DFT results

When BeZnS2 (space group P-4m2) is calculated with WC (remark: doubtful: it includes the strain energy of another functional's geometry), the energy of mixing from ZnS and BeS in the F-43m structure is 29.49 meV/atom.